Calculated properties

crystal & space group & system & functional & closest yttrium–phosphorus contact at the position nearest the plane of the fault [Å] & Y off-site displacement (site nearest the fault plane) [Å] & distance from Y to its nearest P neighbor in the bulk-like region far from the fault [Å] & off-center displacement of Y far from the fault [Å] & relaxation volume far from the fault [Å^3] \\
\hline
BP & F-43m & Y on B's site at the coherent twin boundary on (111), a rotation twin, charge 0 & r²SCAN (VASP) & 2.425 & 0.91 & 2.420 & 0.85 & 22.8 \\